Calculated properties

According to DSH, InGaAl2N4 in P-42m, #111 has a calculated band-gap energy of 3.50 eV.
At the r2SCAN level, Co4Rh in I4/m, #87 shows a lowest ω_opt(Γ) (< 0 if imaginary) of 174.5 cm-1.
At the LMBJ level, YSbO3 in R3m, #160 shows an average electron effective mass of 0.82 m₀.
According to r2SCAN, Al3P2As in I-4m2 (+1% biaxial strain in the (001) plane) (remark: without LO-TO splitting) has a highest optical phonon frequency at Γ of 441 cm-1.
At the vdW-DF2 level, ScPtZn in Cmcm shows a volume of 18.6 Å³/atom.
According to PBEsol, Ru2Pt3 in R-3m (+0.8% biaxial strain in the (0001) plane) has a volume of 14.5 Å³/atom.
According to r2SCAN, KLi2AsBr6 in R-3, #148 has an average electron effective mass of 1.03 m₀.
According to BEEF-vdW, Ta3Cu2 in I4/mmm has an electronic DOS in a window of about ±0.2 eV centered on the Fermi energy of 0.588 states/eV per atom, a Voigt–Reuss–Hill shear modulus of 65.52 GPa, an E_VRH of 174.6 GPa, an elastic stiffness constant C11 of 224.5 GPa, an elastic stiffness constant C12 of 159.9 GPa and an elastic stiffness constant C13 of 132.1 GPa.
At the PBEsol level, BaPdGe2 in R-3m, #166 shows a heat of formation of -0.68 eV/atom.
According to r2SCAN, CoRh2Pt in I-4m2 has a heat of formation of -0.05 eV/atom.
At the PBEsol level, BaWO4 (barium tungsten oxide) in I4_1/amd, #141 shows a volume of 18.9 Å³/atom.
At the HSE06 level, La2Ag3AuSi4 in C222, #21 (at 4.5 GPa) (remark: without LO-TO splitting) shows a highest optical phonon frequency at Γ of 461 cm-1.